Computed values

aqueous-phase conversion of [Ru(H<sub>2</sub>O)<sub>6</sub>]³⁺ to [RuI(H<sub>2</sub>O)<sub>5</sub>]²⁺ by coordination of I⁻ and loss of H<sub>2</sub>O | ωB97M-V/SMD//B3LYP-D4 with no outer waters (remark: this method missed its lab check; the method's mean absolute error on like measurements is 8.1 log units) | lg K for complex formation at 25 °C 9.3 | standard Gibbs energy of reaction (Δ<sub>r</sub>G°) at 25 °C -52.9 kJ/mol